Calculated properties

formula & symmetry & case & method & remark & result \\
\hline
Cu & Fm-3m & -2.25% biaxial strain in the (001) plane & r2SCAN & doubtful & elastic strain energy 7.220 meV per atom \\
rhombohedral SnGeSSe & R3m, #160 & +3% isotropic strain within the (0001) plane & RPBE & - & elastic strain energy 10.66 meV per atom; average in-plane stress (σ$_{xx}$ + σ$_{yy}$)/2 (tensile > 0) 2.056 GPa \\
rock-salt lithium iodide & - & -2% uniaxial strain parallel to [001] & PBE+SOC & - & elastic strain energy 0.941 meV per atom; longitudinal stress in uniaxial tension (+) or compression (−) -0.571 GPa \\
wurtzite aluminium nitride & P6$_{3}$mc, #186 & -1% isotropic strain within the (0001) plane & MEAM (force field) & - & elastic strain energy 2.386 meV per atom; average in-plane stress (σ$_{xx}$ + σ$_{yy}$)/2 (tensile > 0) -3.730 GPa \\
cubic elemental lithium & Fm$\bar{3}$m, #225 & +2.4% isotropic strain within the (110) plane & SevenNet-l3i5 (machine-learned potential) & - & elastic strain energy 1.552 meV per atom; average in-plane stress (σ$_{xx}$ + σ$_{yy}$)/2 (tensile > 0) 0.518 GPa \\
O3-NaScO$_{2}$ & - & +1% isotropic strain within the (0001) plane & PW91 & - & elastic strain energy 2.097 meV per atom; average in-plane stress (σ$_{xx}$ + σ$_{yy}$)/2 (tensile > 0) 3.017 GPa \\
hexagonal SiSn & P$\bar{6}$m2, #187 & -0.8% isotropic strain within the (0001) plane & LDA & - & elastic strain energy 1.664 meV per atom; average in-plane stress (σ$_{xx}$ + σ$_{yy}$)/2 (tensile > 0) -1.289 GPa \\
rock-salt magnesium selenide & Fm$\bar{3}$m, #225 & -1.5% uniaxial strain parallel to [110] & PET-MAD-S 1.6 (machine-learned potential) & - & elastic strain energy 1.783 meV per atom; longitudinal stress in uniaxial tension (+) or compression (−) -1.829 GPa \\
gray tin (elemental tin) & - & +0.8% isotropic strain within the (110) plane & PET-OMat-S (machine-learned potential) & - & elastic strain energy 0.932 meV per atom; average in-plane stress (σ$_{xx}$ + σ$_{yy}$)/2 (tensile > 0) 0.488 GPa \\
tetragonal Al$_{2}$AsSb & P$\bar{4}$m2, #115 & +1.5% isotropic strain within the (001) plane & PET-OMat-S (machine-learned potential) & - & elastic strain energy 3.257 meV per atom; average in-plane stress (σ$_{xx}$ + σ$_{yy}$)/2 (tensile > 0) 1.273 GPa \\
trigonal GaBNP & P3m1, #156 & (0001) biaxial strain, ε$_{∥}$ = +3.6%, ε$_{⊥}$ = 0 & MACE-MPA-0+D3(BJ) (machine-learned potential) & - & elastic strain energy 24.69 meV per atom; average in-plane stress (σ$_{xx}$ + σ$_{yy}$)/2 (tensile > 0) 8.767 GPa \\
cubic antiperovskite Ca$_{3}$NSb & - & +3.6% uniaxial strain parallel to [001] & PBE & - & elastic strain energy 9.563 meV per atom; longitudinal stress in uniaxial tension (+) or compression (−) 3.560 GPa \\
B1 magnesium monoxide & - & -0.8% uniaxial strain parallel to [001] & rigid-ion Morse (force field) & - & elastic strain energy 0.473 meV per atom; longitudinal stress in uniaxial tension (+) or compression (−) -2.016 GPa \\
D022-TiGa3 & I4/mmm & +0.5% biaxial strain in the (001) plane & SevenNet-l3i5 (machine-learned potential) & - & elastic strain energy 0.477 meV per atom; average in-plane stress (σ$_{xx}$ + σ$_{yy}$)/2 (tensile > 0) 0.952 GPa \\
NaCl-type barium monosulfide & - & (111) biaxial strain, ε$_{∥}$ = +1.5%, ε$_{⊥}$ = 0 & PET-OMat-S+D3(BJ) (machine-learned potential) & - & elastic strain energy 4.401 meV per atom; average in-plane stress (σ$_{xx}$ + σ$_{yy}$)/2 (tensile > 0) 1.397 GPa \\
fcc vanadium dihydride & - & (001) biaxial strain, ε$_{∥}$ = -1.5%, ε$_{⊥}$ = 0 & PET-OMat-S (machine-learned potential) & - & elastic strain energy 3.450 meV per atom; average in-plane stress (σ$_{xx}$ + σ$_{yy}$)/2 (tensile > 0) -6.155 GPa \\